Simulation summary

1. ordered AlSb0.125As0.875 (F-43m, cubic), Mo_i, ordered phase of the alloy: G₀W₀@r2SCAN + r2SCAN relaxation energies (remark: a lower state may be missing; less sure for a partly filled d or f shell; not converged with the cell's size; not checked against measurements) (+/0) donor level above the valence band 1.06 eV